First-principles data

crystal, symmetry, system, functional, result
V3MoSe6Te2, Pm, cell parameters taken from W3MoSe6Te2, rev-vdW-DF2, mean distance to the closest neighbouring atom 2.527 Å; average distance from the V site to its 6 nearest neighbors 2.540 Å
NiAl2, P2_1/m, applied [100]–[010] shear of +2.25%, DFT (PBE), mean distance to the closest neighbouring atom 2.494 Å; min. Ni–1NN distance 2.488 Å; longest Ni bond length in the first coordination shell 2.952 Å
TlIn3SbBi3, Amm2, "+3% biaxial strain in the (001) plane, other dimensions held", DFT (PBE), mean distance to the closest neighbouring atom 3.194 Å; min. Sb–1NN distance 3.252 Å; longest Sb bond length in the first coordination shell 4.037 Å
ordered Sn0.2Si0.8C, R3m, applied [1-100]–[0001] shear of +0.75%, DFT (PBE), mean distance to the closest neighbouring atom 1.911 Å; min. Sn–1NN distance 2.062 Å; longest Sn bond length in the first coordination shell 2.214 Å
PdTiMoSe6, -, "sheet, -1.2% biaxial strain in its plane", DFT (PBE), mean distance to the closest neighbouring atom 2.520 Å; distance between the outermost atomic planes 3.937 Å; min. Pd–1NN distance 2.459 Å; longest Pd bond length in the first coordination shell 2.484 Å
Ge5S3Se7, P3m1, on the lattice of Sn5S3Se7, rev-vdW-DF2, mean distance to the closest neighbouring atom 2.620 Å; average distance from the Ge site to its 6 nearest neighbors 2.628 Å
ordered MoS0.5Se1.5, -, "two-dimensional structure, biaxial in-plane strain ε = +1.5%", DFT (r2SCAN), mean distance to the closest neighbouring atom 2.479 Å; distance between the outermost atomic planes 3.333 Å; min. Mo–1NN distance 2.415 Å; longest Mo bond length in the first coordination shell 2.554 Å
ZrCu2Al, Fm-3m, cell parameters taken from ZrCu2Cd, DFT (PBE), mean distance to the closest neighbouring atom 2.773 Å; average distance from the Al site to its 8 nearest neighbors 2.773 Å